Computed values

| crystal | space group | case | method | remark | result |
|---|---|---|---|---|---|
| Nb2AlC MAX phase | P63/mmc | - | optPBE-vdW | - | volume 14.8 Å³/atom |
| MoV3C4 | I4/mmm, tetragonal | - | DFT (PBEsol) | doubtful: two programs disagree under PBEsol | formation energy -0.39 eV/atom |
| CdBeSiO4 | I-4, tetragonal | lattice parameters set to BeCdGeO4 values | DFT (PBEsol) | - | mean electron effective mass 0.40 m_e |
| CuAg | P4/mmm, tetragonal | - | mBEEF | - | formation energy 0.11 eV/atom |
| Co6PtNi5 | Immm | - | PBEsol+DMFT | - | largest lasting moment of a d shell in the paramagnet 1.196 μB; largest instantaneous moment of a d shell 1.739 μB; mass enhancement of the quasiparticles 2.797 |
| MgSn2I6 | C2/m | - | rev-vdW-DF2 | - | mean electron effective mass 0.42 m_e |
| In4AgTa5 | P4/mmm, tetragonal | at a pressure of 16 GPa | MGGAC | - | refractive index at 193 nm 2.054 |
| SnCuYS3 | P21/m, monoclinic | - | DFT (r2SCAN) | - | volume 22.1 Å³/atom |
| PtSnVS6 | P3m1, trigonal | - | r2SCAN+rVV10 | - | net magnetic moment 0.11 μB/atom |
| GaMn6Ge | P4/mmm, tetragonal | - | rVV10 | not the ground state | volume 12.2 Å³/atom |
| InSeO3F | P-1, triclinic | - | DFT (PBEsol) | - | median energy of the optical transitions 8.157 eV; hole mass (harmonic mean over directions) 2.648 m_e |
| FeAu4Cu3 | Pmmm | - | DFT (PBEsol) | - | density of states within about 0.2 eV of the Fermi level 0.389 states/eV per atom; spin polarisation near the Fermi level -34.26 %; largest spin moment on one atom 2.920 μB |
| Ca4ZnCu5Al2 | Amm2 | - | HISS | - | density of states within about 0.4 eV of the Fermi level 0.343 states/eV per atom |
| AgBSe2 | I-42d, tetragonal | - | hybrid DFT (HSE06) | doubtful | hole mass (harmonic mean over directions) 0.370 m_e |
| Y4CSeS | Imma | - | DFT (PBEsol) | - | formation energy -1.29 eV/atom |
| Al2TaO4 | Imma, orthorhombic | lattice parameters set to TaGa2O4 values | DFT (r2SCAN) | - | mean distance to the nearest neighbour 1.830 Å; mean distance from the Al site to its first shell of neighbours 2.157 Å |